Computed values

According to transition-state theory on HSE06-D3(BJ)//r2SCAN+rVV10, the reaction Mo(CO)6 → Mo(CO)5* + CO at a full inhibitor layer of butyl(dimethylamino)dimethylsilane (bound by SiMe2(nBu)(NMe2) + H* → SiC6H15* + C2H7N; 2.1 per nm²), less one molecule per cell, on a-SiO2 (4.1 OH/nm²) (1.45 nm² cell, gas at 10 Pa) (remark: not checked against measurements; one patch of a glass that a learned potential made; the slab has a lower form; with estimated vibrations) has a log10(net TOF / s⁻¹) at 150 °C, without competing reactions of -9.8, a log10(net TOF / s⁻¹) at 250 °C, without competing reactions of -7.9 and a log10(net TOF / s⁻¹) at 350 °C, without competing reactions of -6.7.
According to transition-state theory on optB88-vdW//r2SCAN+rVV10, the reaction Hf(MeCp)2Me(OMe) → C14H19HfO* + H* (by C-H scission; Hf(MeCp)2Me(OMe) = methoxo(methyl)bis(methylcyclopentadienyl)hafnium) at a full inhibitor layer of pyridine (bound by pyridine → pyridine*; 2.5 per nm²) on bare Ru(0001) slab (1.57 nm² cell, gas at 10 Pa) (remark: not checked against measurements; assumes that the H is carried off; the inhibitors move aside, over an unknown barrier; with estimated vibrations) has a log10(net TOF / s⁻¹) at 150 °C, without competing reactions of -8.5, a log10(net TOF / s⁻¹) at 250 °C, without competing reactions of -7.7 and a log10(net TOF / s⁻¹) at 350 °C, without competing reactions of -7.2.